Simulation summary

r2SCAN ΔSCF on r2SCAN+rVV10 geometries predicts that an N atom (bonded to 2 C and Si, and to Si of the surface) of intact adsorbed SiMe3(NMe2) on F–Si(100)(2×1) with one Si–F bond per dimer atom (0.85 nm⁻² coverage) (remark: not checked against measurements) has a ΔBE(N 1s) vs. N bonded to 2 C and 1 Si in Me3SiNMe2(g) of 2.43 eV, an initial-state N 1s CLS (ref.: N bonded to 2 C and Si in gas-phase DMATMS) of 4.44 eV and a N 1s final-state shift relative to N bonded to 2 C and Si in gas-phase DMATMS of -2.01 eV.
DFT-r2SCAN gives an O atom (bonded to 3 In; 3.34 Å from the defect) at an O vacancy holding one H (charge +1; as H on metal; the missing O was bonded to 4 In; nearest metals In at 2.0 Å, In at 2.3 Å, In at 2.6 Å, In at 2.7 Å and Ga at 3.4 Å) in amorphous In-Ga-Zn oxide (In:Ga:Zn = 10:1:1) (remark: not checked against measurements; a learned potential made the glass; without the cell's charged background, about 0.2 eV higher per unit of positive charge; with the core hole its sign may differ) an initial-state O 1s core-level shift (CLS) from the mean O binding energy in the defect-free film of 0.24 eV and a ΔE_B(O 1s, initial state) with respect to the same site in the defect-free cell of 0.11 eV.
DFT-r2SCAN predicts that H trapped at a vacancy of C in MoC in P-6m2 (H next to 6 Mo and 8 C) has a shortest hydrogen-molybdenum distance of 2.23 Å, a shortest hydrogen-carbon distance of 2.81 Å and a H–vacancy distance (vacancy on the nearest ideal C site) of 0.00 Å.
PBEsol + non-self-consistent spin-orbit coupling gives a free-standing 1.8 nm thick (110) film of Pt in Fm-3m (13 atomic layers) a N(E_F) of 1.81 states/(eV atom).
a mean-field microkinetic model on RPBE//rev-vdW-DF2 (worse than guessing on published processes) gives thermal ALD of Rh on the Rh(211) surface from cyclopentadienylrhodium dicarbonyl and H2O (doses: 10 Pa for 2 s then 100 Pa for 10 s, with 5 s purges) (remark: this model missed its lab check; every site acts as a step edge in the model; the precursor already loosens a ligand as it lands; the model has no sink for the precursor's carbon, so any that stays limits growth; no sign that the precursor is stable) an upper edge of the ALD window within the scanned range of 50 to 400 °C of 400 °C.
r2SCAN+rVV10//rev-vdW-DF2 gives Si(CH3)3(OC(CF3)(CHC(CF3)(O))) adsorbed on Cu(111) (remark: the same calculation in rev-vdW-DF2 missed its lab check) a ΔE_ads (negative for stable adsorption) of -1.55 eV and a ΔE_form against gas-phase CH4, SiH4, H2O, HF and H2 of 9.16 eV.
r2SCAN+rVV10 gives free-OH-terminated a-SiO2 with 0.7 HCl/nm² adsorbed (rearranged structure) (simulation cell with a 1.45 nm² cross-section parallel to the surface) (remark: a rebuilt layer, which a real surface needn't reach; from a provisional projection; one patch of a glass that a learned potential made) a ⟨ICOHP⟩ of H–O bonds, added H bound to 1 O of -9.30 eV and an average H–O ICOBI of added H atoms coordinated to 1 O of 0.78.
binary-encounter-Bethe (BEB) theory on Hartree-Fock orbitals with an ωB97M-V threshold gives gaseous SiF(OMe) (name: fluoro(methoxo)silicon) (remark: not checked against measurements) a total electron ionization cross section at 100 eV of 7.64 Å², a total electron ionization cross section at 200 eV of 6.38 Å², a total electron ionization cross section at 500 eV of 3.91 Å² and a total electron ionization cross section at 1000 eV of 2.41 Å².
PBE0-D3(BJ) predicts that gaseous Pt(CO)4 has a dipole moment of 0.00 D, an energy of the highest occupied molecular orbital of -7.80 eV, a computed HOMO-LUMO energy gap of 6.83 eV, a vibrational zero-point energy of 81.7 kJ mol⁻¹, a S°_298 of 411 J/(mol K) and a harmonic frequency of the mode with the highest IR intensity of 2141 cm^-1.
RPBE + Boltzmann transport predicts that L10 TiGa in P4/mmm (remark: the same calculation in r2SCAN missed its lab check) has an electron-phonon resistivity at 295 K along [100] of 13.9 μΩ cm, an electrical resistivity due to phonon scattering at 295 K, current along c of 31.0 μΩ cm and a ρ_ph,avg at 295 K (average over directions) of 17.0 μΩ cm.
HISS predicts that a Si dangling bond (backed by three Si) with added SH near the interface of HfO2 on Si(001) (0.6 Å inside the Si from interface 1, where its top (001) surface meets HfO2) (remark: one site in one model; shallow levels aren't counted; a lower structure may be missing) has a most stable charge state over the full Si bandgap of 0.00 e.
r2SCAN+rVV10//rev-vdW-DF2 predicts that the reaction Sc(Me-amd)Cp2(g) + 3 Al(CH3CH(CH2)CH3)3(g) → Al3Sc(s) + 2 CpH(g) + 3 CH3CH(CH3)CH3(g) + 6 CH3C(CH2)CH3(g) + CH3CHNCH3(g) + HCN(g) + H2(g) (Me-amd: N,N'-dimethylacetamidinate) (remark: this method missed its lab check, putting depositions too far uphill) has a reaction energy (electronic) of 7.12 eV, a ΔG at 200 °C with each gas at 1 bar of -0.82 eV, a ΔG at 300 °C with each gas at 1 bar of -2.32 eV and a ΔG at 400 °C with each gas at 1 bar of -3.80 eV.
DFT-r2SCAN gives a Cl_i center in Mo in Im-3m (competing low-energy geometry, Cl–Mo coordination number 6, d(Cl–nearest ideal Mo site) = 1.58 Å) a shortest chlorine-molybdenum distance of 2.14 Å.
HSE06-D3(BJ)//r2SCAN+rVV10 predicts that the reaction Zn (adatom) + In (top layer) → Zn (top layer) + In (adatom) (incorporation of an adatom) on clean InN(10-10) (1.61 nm² cell) (remark: not checked against measurements) has an incorporation energy ΔE (exothermic negative) of -0.65 eV.
HSE06 on r2SCAN+rVV10 geometries predicts that an unsupported (112) thin film of I41/amd anatase TiO2 with a thickness of 6 metal-atom layers (H2O uptake: 1 per 29 Å² per face) (remark: not checked against measurements; these methods wrongly put other TiO2 phases below rutile) has an energy with respect to bulk rutile (P42/mnm) and gas-phase H2O at 0 K of -3.7 meV per cation and an E_bulk(parent crystal) − E_bulk(rutile, P42/mnm) of -91.7 meV per cation.
RPBE on rescaled r2SCAN geometries (VASP) predicts that H in an interstitial site at the intrinsic (111) stacking fault in Au in Fm-3m (with respect to its lowest-energy site in the bulk) (remark: not checked against measurements) has a site energy ΔE for 4-fold Au coordination, 3.0 Å from the central plane of the planar defect of -0.028 eV.